the aqueous equilibrium [TaO(OH)4(H2O)]⁻ + H2O2 ⇌ [Ta(O2)(OH)4(H2O)]⁻ + H2O, ligand, in any protonation state: peroxide / r2SCAN-D4/SMD//B3LYP-D4 with 12 explicit outer waters (remark: not checked against measurements, and ωB97M-V/SMD's mean absolute error on binding constants is 1.8 log units) / base-10 logarithm of the equilibrium constant at 25 °C 7.4
aqueous equilibrium [MoO3Cl]⁻ + Cl⁻ + H2O + H⁺ ⇌ [MoO2Cl2(OH)(H2O)]⁻ / DLPNO-CCSD(T)/CBS//B3LYP-D4 plus ωB97M-V/SMD solvation with no outer waters and a literature proton hydration energy (remark: not checked against measurements, and ωB97M-V/SMD's mean absolute error on binding constants is 8.1 log units) / base-10 logarithm of the equilibrium constant at 25 °C 2.1
complexation of aqueous [SnF(OH)3(H2O)2] by HF to form [SnF2(OH)2(H2O)2] with loss of H2O / LC-ωPBE-D3(BJ)/SMD//B3LYP-D4 with no outer waters (remark: not checked against measurements, and ωB97M-V/SMD's mean absolute error on binding constants is 8.1 log units) / base-10 logarithm of the equilibrium constant at 25 °C 7.1
the aqueous equilibrium [HfCl(OH)5]²⁻ + Cl⁻ + H⁺ ⇌ [HfCl2(OH)4]²⁻ + H2O / ωB97M-V/SMD//B3LYP-D4 with no outer waters and a literature proton hydration energy (remark: not checked against measurements, and ωB97M-V/SMD's mean absolute error on binding constants is 8.1 log units) / base-10 logarithm of the equilibrium constant at 25 °C 11.6 / Δ_rG° at 25 °C -66.4 kJ mol⁻¹
complexation of aqueous [B(OH)3] by C2H5NO2 to form [B(C2H4NO2)(OH)2] with loss of H2O, ligand, in any protonation state: glycinate / ωB97M-V/SMD//B3LYP-D4 with no outer waters (remark: not checked against measurements, and ωB97M-V/SMD's mean absolute error on binding constants is 8.1 log units) / base-10 logarithm of the equilibrium constant at 25 °C -1.3 / Δ_rG° at 25 °C 7.4 kJ mol⁻¹
equilibrium in water between reactants [VO2(OH)2]⁻ + C2H4O2 and products [VO2(C2H3O2)(OH)]⁻ + H2O, ligand, in any protonation state: acetate / r2SCAN-D4/SMD//B3LYP-D4 with 12 explicit outer waters (remark: not checked against measurements, and ωB97M-V/SMD's mean absolute error on binding constants is 1.8 log units) / base-10 logarithm of the equilibrium constant at 25 °C -2.6
equilibrium in water between reactants [NbOF(OH)3(H2O)]⁻ + HF and products [NbOF2(OH)2(H2O)]⁻ + H2O / LC-ωPBE-D3(BJ)/SMD//B3LYP-D4 with no outer waters (remark: not checked against measurements, and ωB97M-V/SMD's mean absolute error on binding constants is 8.1 log units) / base-10 logarithm of the equilibrium constant at 25 °C 10.5
[Ti(C6H4O2)(OH)2(H2O)2](aq) + C6H6O2 ⇌ [Ti(C6H4O2)2(H2O)2](aq) + 2 H2O, ligand, in any protonation state: catecholate / ωB97M-V/C-PCM//B3LYP-D4 with no outer waters (remark: not checked against measurements, and ωB97M-V/SMD's mean absolute error on binding constants is 8.1 log units) / base-10 logarithm of the equilibrium constant at 25 °C 0.9
reaction [Ge(OH)4] + C2H5NO2 ⇌ [Ge(C2H4NO2)(OH)3(H2O)] in aqueous solution, ligand, in any protonation state: glycinate / DLPNO-CCSD(T)/CBS//B3LYP-D4 plus ωB97M-V/SMD solvation with no outer waters (remark: not checked against measurements, and ωB97M-V/SMD's mean absolute error on binding constants is 8.1 log units) / base-10 logarithm of the equilibrium constant at 25 °C -5.3
complexation of aqueous [Ti(OH)4(H2O)2] by H3PO4 to form [TiO(HPO4)(H2O)4] with loss of H2O, ligand, in any protonation state: phosphate / ωB97M-V/C-PCM//B3LYP-D4 with no outer waters (remark: not checked against measurements, and ωB97M-V/SMD's mean absolute error on binding constants is 8.1 log units) / base-10 logarithm of the equilibrium constant at 25 °C 3.5
[WO2(OH)2(H2O)2](aq) + C6H5NO2 ⇌ [WO2(C6H4NO2)(OH)(H2O)](aq) + 2 H2O, ligand, in any protonation state: picolinate / ωB97M-V/C-PCM//B3LYP-D4 with no outer waters (remark: not checked against measurements, and ωB97M-V/SMD's mean absolute error on binding constants is 8.1 log units) / base-10 logarithm of the equilibrium constant at 25 °C 9.0
[SiO2(OH)2]²⁻ + HF ⇌ [SiO2F(OH)]²⁻ + H2O in water / LC-ωPBE-D3(BJ)/SMD//B3LYP-D4 with no outer waters (remark: not checked against measurements, and ωB97M-V/SMD's mean absolute error on binding constants is 8.1 log units) / base-10 logarithm of the equilibrium constant at 25 °C 10.4
aqueous-phase conversion of [Si(C2O4)(OH)4]²⁻ to [Si(C2O4)2(OH)2]²⁻ with uptake of one C2H2O4 and release of 2 H2O, ligand, in any protonation state: oxalate / ωB97M-V/C-PCM//B3LYP-D4 with no outer waters (remark: not checked against measurements, and ωB97M-V/SMD's mean absolute error on binding constants is 8.1 log units) / base-10 logarithm of the equilibrium constant at 25 °C 21.1
reaction [PtCl(OH)3(H2O)2] + Cl⁻ + H⁺ ⇌ [PtCl2(OH)2(H2O)2] + H2O in aqueous solution / DLPNO-CCSD(T)/CBS//B3LYP-D4 plus ωB97M-V/SMD solvation with no outer waters and a literature proton hydration energy (remark: not checked against measurements, and ωB97M-V/SMD's mean absolute error on binding constants is 8.1 log units) / base-10 logarithm of the equilibrium constant at 25 °C 14.7
the aqueous equilibrium [SnCl3(OH)3]²⁻ + Cl⁻ + H⁺ ⇌ [SnCl4(OH)2]²⁻ + H2O / LC-ωPBE-D3(BJ)/SMD//B3LYP-D4 with no outer waters and a literature proton hydration energy (remark: not checked against measurements, and ωB97M-V/SMD's mean absolute error on binding constants is 8.1 log units) / base-10 logarithm of the equilibrium constant at 25 °C 12.3
complexation of aqueous [Hf(OH)4(H2O)2] by C2H5NO2 to form [Hf(C2H4NO2)(OH)3(H2O)2] with loss of H2O, ligand, in any protonation state: acetohydroxamate / ωB97M-V/SMD//B3LYP-D4 with 12 explicit outer waters (remark: not checked against measurements, and ωB97M-V/SMD's mean absolute error on binding constants is 1.8 log units) / base-10 logarithm of the equilibrium constant at 25 °C 7.9 / Δ_rG° at 25 °C -44.9 kJ mol⁻¹
[Sn(OH)4(H2O)2](aq) + C3H4O4 ⇌ [Sn(C3H2O4)(OH)2(H2O)2](aq) + 2 H2O, ligand, in any protonation state: malonate / LC-ωPBE-D3(BJ)/SMD//B3LYP-D4 with no outer waters (remark: not checked against measurements, and ωB97M-V/SMD's mean absolute error on binding constants is 8.1 log units) / base-10 logarithm of the equilibrium constant at 25 °C 6.8
aqueous equilibrium [Ge(OH)5]⁻ + H3PO4 ⇌ [Ge(HPO4)(OH)3]⁻ + 2 H2O, ligand, in any protonation state: phosphate / ωB97M-V/SMD//B3LYP-D4 with 12 explicit outer waters plus a DLPNO-CCSD(T) correction found without them (remark: not checked against measurements, and ωB97M-V/SMD's mean absolute error on binding constants is 1.8 log units) / base-10 logarithm of the equilibrium constant at 25 °C 6.6
the aqueous equilibrium [TaO(OH)3(H2O)2] + H2NSO3⁻ + H⁺ ⇌ [Ta(H2NSO3)(OH)4(H2O)] + H2O, ligand, in any protonation state: sulfamate / ωB97M-V/C-PCM//B3LYP-D4 with no outer waters and a literature proton hydration energy (remark: not checked against measurements, and ωB97M-V/SMD's mean absolute error on binding constants is 8.1 log units) / base-10 logarithm of the equilibrium constant at 25 °C 5.8
[TiO(OH)4]²⁻ + HF ⇌ [TiOF(OH)3]²⁻ + H2O in water / PBE0-D3(BJ)/SMD//B3LYP-D4 with no outer waters (remark: not checked against measurements, and ωB97M-V/SMD's mean absolute error on binding constants is 8.1 log units) / base-10 logarithm of the equilibrium constant at 25 °C 13.1
aqueous equilibrium [TiO(OH)4]²⁻ + Cl⁻ + H⁺ ⇌ [TiO2Cl(OH)]²⁻ + 2 H2O / ωB97M-V/SMD//B3LYP-D4 with no outer waters and a literature proton hydration energy (remark: not checked against measurements, and ωB97M-V/SMD's mean absolute error on binding constants is 8.1 log units) / base-10 logarithm of the equilibrium constant at 25 °C 8.1 / Δ_rG° at 25 °C -46.1 kJ mol⁻¹
[Zr(OH)4(H2O)2](aq) + H2O2 ⇌ [Zr(O2)(OH)2(H2O)2](aq) + 2 H2O, ligand, in any protonation state: peroxide / ωB97M-V/C-PCM//B3LYP-D4 with no outer waters (remark: not checked against measurements, and ωB97M-V/SMD's mean absolute error on binding constants is 8.1 log units) / base-10 logarithm of the equilibrium constant at 25 °C -1.3
the aqueous equilibrium [TaO(OH)3(H2O)2] + C2H5NO2 ⇌ [TaO(C2H4NO2)(OH)2(H2O)] + 2 H2O, ligand, in any protonation state: glycinate / PBE0-D3(BJ)/SMD//B3LYP-D4 with 12 explicit outer waters (remark: not checked against measurements, and ωB97M-V/SMD's mean absolute error on binding constants is 1.8 log units) / base-10 logarithm of the equilibrium constant at 25 °C 3.5
[SiO2(OH)2]²⁻ + C6H5NO2 ⇌ [SiO2(C6H4NO2)(OH)]²⁻ + H2O in water, ligand, in any protonation state: picolinate / DLPNO-CCSD(T)/CBS//B3LYP-D4 plus ωB97M-V/SMD solvation with no outer waters (remark: not checked against measurements, and ωB97M-V/SMD's mean absolute error on binding constants is 8.1 log units) / base-10 logarithm of the equilibrium constant at 25 °C -3.4
the aqueous equilibrium [TiO(OH)4]²⁻ + H4SiO4 ⇌ [Ti(H3SiO4)(OH)5]²⁻, ligand, in any protonation state: silicate / DLPNO-CCSD(T)/CBS//B3LYP-D4 plus ωB97M-V/SMD solvation with no outer waters (remark: not checked against measurements, and ωB97M-V/SMD's mean absolute error on binding constants is 8.1 log units) / base-10 logarithm of the equilibrium constant at 25 °C 0.6
complexation of aqueous [TaO(OH)3(H2O)2] by C4H6O4 to form [TaO(C4H5O4)(OH)2(H2O)2] with loss of H2O, ligand, in any protonation state: succinate / ωB97M-V/SMD//B3LYP-D4 with 12 explicit outer waters plus a DLPNO-CCSD(T) correction found without them (remark: not checked against measurements, and ωB97M-V/SMD's mean absolute error on binding constants is 1.8 log units) / base-10 logarithm of the equilibrium constant at 25 °C 1.1
the aqueous equilibrium [GeCl2(OH)2(H2O)] + Cl⁻ + H⁺ ⇌ [GeCl3(OH)] + 2 H2O / ωB97M-V/SMD//B3LYP-D4 with no outer waters and a literature proton hydration energy (remark: not checked against measurements, and ωB97M-V/SMD's mean absolute error on binding constants is 8.1 log units) / base-10 logarithm of the equilibrium constant at 25 °C 4.1 / Δ_rG° at 25 °C -23.2 kJ mol⁻¹
the aqueous equilibrium [Sn(OH)4(H2O)2] + H2O2 ⇌ [Sn(HO2)(OH)3(H2O)2] + H2O, ligand, in any protonation state: peroxide / DLPNO-CCSD(T)/CBS//B3LYP-D4 plus ωB97M-V/SMD solvation with no outer waters (remark: not checked against measurements, and ωB97M-V/SMD's mean absolute error on binding constants is 8.1 log units) / base-10 logarithm of the equilibrium constant at 25 °C -1.3
reaction [MoCl(OH)3(H2O)2] + Cl⁻ + H⁺ ⇌ [MoOCl2(H2O)3] + H2O in aqueous solution / r2SCAN-D4/SMD//B3LYP-D4 with no outer waters and a literature proton hydration energy (remark: not checked against measurements, and ωB97M-V/SMD's mean absolute error on binding constants is 8.1 log units) / base-10 logarithm of the equilibrium constant at 25 °C 3.1
equilibrium in water between reactants [CrO2(O2)(OH)]⁻ + H2O2 and products [CrO(O2)2(OH)]⁻ + H2O, ligand, in any protonation state: peroxide / ωB97M-V/SMD//B3LYP-D4 with 12 explicit outer waters (remark: not checked against measurements, and ωB97M-V/SMD's mean absolute error on binding constants is 1.8 log units) / base-10 logarithm of the equilibrium constant at 25 °C 5.2 / Δ_rG° at 25 °C -29.5 kJ mol⁻¹
the aqueous equilibrium [TaOF3(OH)(H2O)]⁻ + HF ⇌ [TaF4(OH)2]⁻ + H2O / DLPNO-CCSD(T)/CBS//B3LYP-D4 plus ωB97M-V/SMD solvation with no outer waters (remark: not checked against measurements, and ωB97M-V/SMD's mean absolute error on binding constants is 8.1 log units) / base-10 logarithm of the equilibrium constant at 25 °C 6.2
complexation of aqueous [MoO2(C2H3O2)(OH)(H2O)2] by C2H4O2 to form [MoO2(C2H3O2)(C2H4O2)(OH)(H2O)] with loss of H2O, ligand, in any protonation state: acetate / ωB97M-V/SMD//B3LYP-D4 with 12 explicit outer waters plus a DLPNO-CCSD(T) correction found without them (remark: not checked against measurements, and ωB97M-V/SMD's mean absolute error on binding constants is 1.8 log units) / base-10 logarithm of the equilibrium constant at 25 °C -1.0